GGA-PBEsol run on alpha-cristobalite SiO2 (101) surface carrying 4.9 × 10¹⁴ single silanols/cm², band of the bend of OH bonded to Si (mixed with the motion of the slab's own bonds; Si-O stretch of OH bonded to Si; 2 modes per cell) at the reacting site before the step O-H* + Hf(NEtMe)4 → O-Hf(NEtMe)3* + HNEtMe, 1.6 nm² per periodic cell (remark: not checked against measurements; rough, from few k-points) finished: infrared intensity (per cell, summed over both in-plane directions) = 110 km/mol
rev-vdW-DF2 run on Si(100)-(2×1) with the dangling bond of each dimer atom saturated by H, band of the Si-H stretch of SiH bonded to Ru and three Si (one mode per cell) at the reacting site after the step Si-H* + RuCp2 → Si-Ru(C5H5)* + CpH, 1.2 nm² per periodic cell (remark: not checked against measurements; the product may have lower forms) finished: infrared intensity (per cell, field normal to the surface) = 12 km/mol